Q: What does r2SCAN+rVV10 give for the reaction RuO4 → RuO3* + O* at a full inhibitor layer of 1,2,4-triazole (bound by triazole → C2H2N3* + ½ H2; 5.6 per nm²) on clean TiN(100) surface (1.78 nm² cell) (remark: not checked against measurements; from a constrained structure, not a true saddle; the top may be a constrained point on the way into the layer)?
A: The apparent barrier (transition state vs. separated reactants) is 0.51 eV and the TS energy on the inhibited surface relative to that on the uninhibited surface, each at its best site is 7.50 eV.

Q: What does optB88-vdW//r2SCAN+rVV10 give for the reaction Ru(dmbd)(CO)3 → C9H9O3Ru* + H* (by C-H scission; Ru(dmbd)(CO)3 = tricarbonyl(2,3-dimethylbutadiene)ruthenium) at a full inhibitor layer of butylphosphonic acid (bound by BuPO3H2 → PC4H10O3* + ½ H2; 5.7 per nm²) on clean (0001) surface of ruthenium (1.57 nm² cell) (remark: not checked against measurements; a structure isn't fully relaxed; a surface atom is drawn up, over an unknown barrier; from a constrained structure, not a true saddle; the reference layer relaxed to a lower form)?
A: The apparent barrier (transition state vs. separated reactants) is 7.11 eV, the barrier height measured from the adsorbed state is 7.79 eV and the TS energy on the inhibited surface relative to that on the uninhibited surface, each at its best site is 9.98 eV.

Q: What does r2SCAN+rVV10 give for the reaction O-H* + Ru(tmm)(CO)3 → O-Ru(CO)3(tmm·H)* (Ru(tmm)(CO)3 = tricarbonyl(trimethylenemethane)ruthenium) at a full inhibitor layer of butyltrihydroxysilane (bound by Si(nBu)(OH)3 + H* → SiC4H11O2* + H2O; 2.8 per nm²) on amorphous SiO2 with 4.1 OH per nm² (1.45 nm² cell) (remark: not checked against measurements; from a constrained structure, not a true saddle; one patch of a glass that a learned potential made; the slab has a lower form; the true top may be higher)?
A: The apparent barrier (transition state vs. separated reactants) is 0.01 eV, the barrier height measured from the adsorbed state is 0.69 eV and the TS energy on the inhibited surface relative to that on the uninhibited surface, each at its best site is -0.16 eV.

Q: What does r2SCAN+rVV10 give for the reaction Ta(NMe2)5 → Ta(NMe2)4* + NMe2* (Ta(NMe2)5 = pentakis(dimethylamido)tantalum) at a full inhibitor layer of acetylacetone (enol) (bound by Hacac → C5H7O2* + ½ H2; 2.7 per nm²), less one molecule per cell, on clean (111) surface of copper (1.48 nm² cell) (remark: not checked against measurements; an unconfirmed saddle; the inhibitors move aside, over an unknown barrier)?
A: The apparent barrier (transition state vs. separated reactants) is 0.73 eV, the barrier height measured from the adsorbed state is 1.77 eV and the TS energy on the inhibited surface relative to that on the uninhibited surface, each at its best site is 0.82 eV.

Task: estimate the r2SCAN+rVV10 result for the reaction HfCp(NMe2)3 → Hf(C5H5)(NMe2)2* + NMe2* (HfCp(NMe2)3 = (cyclopentadienyl)tris(dimethylamido)hafnium) at a full inhibitor layer of HCOOH (bound by HCOOH → CHO2* + ½ H2; 7.4 per nm²), less one molecule per cell, on clean (110) surface of tungsten (1.48 nm² cell) (remark: not checked against measurements; from a constrained structure, not a true saddle; the inhibitors move aside, over an unknown barrier).
Answer: apparent barrier (transition state vs. separated reactants) 2.70 eV, barrier height measured from the adsorbed state 3.74 eV and TS energy on the inhibited surface relative to that on the uninhibited surface, each at its best site 5.67 eV

Q: What does rev-vdW-DF2 on r2SCAN+rVV10 geometries give for the reaction Si-Si + H2 → Si-H + H-Si of one molecule with one Si-Si bond in hydrogenated amorphous silicon carbide (SiC:H) with 42% H (modelled as Si40C44H60) (lowest found in a search over such bonds) (remark: barely checked against measurements; the glass is a bond-switching model; probably about 0.2 eV too low, to judge by coupled cluster on molecules)?
A: The energy of the activated complex relative to the free gas and the bare glass is 1.58 eV.

Q: What does HSE06-D3(BJ)//r2SCAN+rVV10 give for the reaction SiH3Cl → SiH3* + Cl* on amorphous Al2O3 with 7.2 OH per nm² (1.11 nm² cell) (remark: r2SCAN+rVV10 missed its lab check on barriers; a lower path may exist; one patch of a glass that a learned potential made; the slab has a lower form)?
A: The apparent barrier (transition state vs. separated reactants) is 0.12 eV.

Q: What does rev-vdW-DF2//r2SCAN+rVV10 give for the reaction O-H* + HfCp(NMe2)3 → O-Hf(C5H5)(NMe2)2* + HNMe2 (HfCp(NMe2)3 = (cyclopentadienyl)tris(dimethylamido)hafnium) at a full inhibitor layer of hexafluoroacetylacetone (enol) (bound by Hhfac + OH* → C5HO2F6* + H2O; 2.5 per nm²), less one molecule per cell, on a-HfO<sub>2</sub> (6.7 OH/nm²) (1.19 nm² cell) (remark: not checked against measurements; from a constrained structure, not a true saddle; one patch of a glass that a learned potential made; the reference layer relaxed to a lower form)?
A: The apparent barrier (transition state vs. separated reactants) is 0.34 eV, the barrier height measured from the adsorbed state is 1.16 eV and the TS energy on the inhibited surface relative to that on the uninhibited surface, each at its best site is 1.75 eV.